transition-state theory on r2SCAN+rVV10 run on amorphous InGaZnO4 with an areal OH density of 6.9 groups/nm², reaction O-GaMe2* + H2O → O-GaMe(OH)* + CH4 (co-reactant's ligand exchange; following O-H* + GaMe3 → O-GaMe2* + CH4; the grafted Ga is bonded to two O of the surface), 1.16 nm² supercell (remark: this method missed its lab check on barriers; a lower path may exist; one patch of a glass that a learned potential made; other bonds change too; the barrier may be largely the molecule's release from another site) finished: lg(k/s⁻¹), adsorbed state → TS, at 400 °C = 2.5
DFT-r2SCAN run on RuAl (space group Pm-3m), dissolved Ni, rich limits set by the pure elements or spontaneous vacancies, ignoring other compounds (remark: this method missed its lab check) finished: equilibrium Ea for Ru-vacancy-assisted diffusion from the ground-state site, Ru-rich = 3.96 eV, equilibrium activation energy for diffusion by the Ru vacancy mechanism, relative to its most stable site (Al-rich limit) = 2.53 eV